Cd3SeTe2 (010) (Cc), 13.5 Å thin film | r2SCAN meta-GGA | conduction band minimum below the vacuum level 4.08 eV
Cd2HgTe3 (Cmc21), (110) surface, 13.8 Å film | HSE06 hybrid DFT | conduction band minimum below the vacuum level 3.95 eV
Pb3Zn2S2Te3 (Cm), (010) surface, 4.1 Å film | HSE06 hybrid DFT | conduction band minimum below the vacuum level 3.22 eV
PtSnS (100) (Pca2_1), 12.2 Å thin film | HSE12 | conduction band minimum below the vacuum level 4.44 eV
Cu2SiS3 (Fdd2), (010) surface, 5.5 Å film | HSE12s | conduction band minimum below the vacuum level 4.97 eV
InAlTe3 (010) (Cc), 12.9 Å thin film | r2SCAN+D3(BJ)-ATM | conduction band minimum below the vacuum level 4.16 eV
Hg5S3Se2 (C2), (100) surface, 18.9 Å film | WC | conduction band minimum below the vacuum level 5.25 eV
Hf2Pt3S7Se3 (Cm), 2D form, 2-layer | r2SCAN+rVV10 (remark: doubtful) | conduction band minimum below the vacuum level 4.84 eV
Cs2HgClBr3 (100) (Immm), 10.9 Å thin film | HISS+SOC | conduction band minimum below the vacuum level 3.45 eV
Be2HgZnSe4 (010) (Cm), 7.7 Å thin film | r2SCAN meta-GGA | conduction band minimum below the vacuum level 3.78 eV
Mg2ZnS2Se (110) (Cmc2_1), 12.0 Å thin film | r2SCAN+D3(BJ)-ATM+SOC | conduction band minimum below the vacuum level 3.15 eV
CuBSSe (010) (Cc), 14.4 Å thin film | PBEsol+D3(BJ) | conduction band minimum below the vacuum level 3.92 eV
AuAgBiSe3 (010) (P2_1/m), 8.2 Å thin film | HSE06 hybrid DFT | conduction band minimum below the vacuum level 4.11 eV
MgCd3HgTe5 (010) (Cm), 6.9 Å thin film | WC | conduction band minimum below the vacuum level 3.76 eV
InAlO3 (11-20) (R3c), 7.7 Å thin film | r2SCAN+D3(BJ)-ATM | conduction band minimum below the vacuum level 4.34 eV
CdSnCl6 (11-20) (R-3), 9.4 Å thin film | DFT-LDA | conduction band minimum below the vacuum level 6.62 eV
SbInSeTe2 (R3m), 2D form, 2-layer | r2SCAN+D3(BJ) (remark: doubtful) | conduction band minimum below the vacuum level 4.21 eV
Cs2Rh2NiS4 (Fmmm), (110) surface, 5.1 Å film | HSE06 hybrid DFT (remark: doubtful) | conduction band minimum below the vacuum level 2.81 eV
Mg4SeTe3 (11-20) (R3m), 8.9 Å thin film | r2SCAN meta-GGA | conduction band minimum below the vacuum level 3.03 eV
Ag2HgGeSSe3 (010) (Cm), 4.1 Å thin film | r2SCAN meta-GGA | conduction band minimum below the vacuum level 3.88 eV
GeS2 (100) (Fdd2), 11.9 Å thin film | TPSS (remark: doubtful: the cells may differ in a second way, such as a distortion that only some of them made, so their differences needn't come from the stated change) | conduction band minimum below the vacuum level 4.32 eV
KCuCl2, (11-20) film, about 10 Å thick (on the ordered crystal's own axes), with Na for the outermost K | vdW-DF2 | conduction band minimum below the vacuum level 3.18 eV
MgZn2Te3 (100) (I-4m2), 8.7 Å thin film | WC | conduction band minimum below the vacuum level 3.54 eV
Li2BaGeO4 (100) (I-42m), 8.1 Å thin film | HSE06 hybrid DFT | conduction band minimum below the vacuum level 2.52 eV
PtSSe (C2/m), 2D form, 4-layer | HSE06+D3 | conduction band minimum below the vacuum level 4.59 eV
RaCa2As2 (11-20) (P-3m1), 12.2 Å thin film | MVS | conduction band minimum below the vacuum level 2.05 eV
ZnSn3O4, 2D form | HSEsol (remark: doubtful) | conduction band minimum below the vacuum level 2.22 eV
SrGaAlSe4 (100) (P4/nbm), 11.5 Å thin film | TASK | conduction band minimum below the vacuum level 3.27 eV
NbO2 (001) (P2_1/c), 5.1 Å thin film | DFT-LDA | conduction band minimum below the vacuum level 4.54 eV
Cu2SnCl6 (R3), 2D form, 1 layer thick | TASK | conduction band minimum below the vacuum level 4.30 eV
Al5P2Sb3 (100) (I-4m2), 6.2 Å thin film | HSE06 hybrid DFT | conduction band minimum below the vacuum level 4.89 eV
CuB2C8N8, P at the N position (P_N) (site 1 of 3) in a sheet, sublattice concentration 1/8 | DFT-LDA (remark: doubtful) | conduction band minimum below the vacuum level 5.97 eV